BaAgBi(11-20) surface [P-6m2], 4.9 Å thick layer | r2SCAN+SOC (remark: doubtful: it includes the strain energy of another functional's geometry) | surface energy σ: 0.60 J/m2
TiVInC [P63mc], (11-20) surface, 4.6 Å film | HSE06 (remark: doubtful: it includes the strain energy of another functional's geometry) | surface energy σ: 2.14 J/m2